First-principles data

tetragonal Co1 Cu1 Ni1(1 0 0) slab (P4/nmm, tetragonal), t_film = 3.7 Å by r²SCAN -> magnetic moment 0.92 μ_B/atom
tetragonal Ca1 Ge2 Mn1 Ru1(1 0 0) slab (I4̄m2, tetragonal), t_film = 6.0 Å by PBEsol -> magnetic moment 0.63 μ_B/atom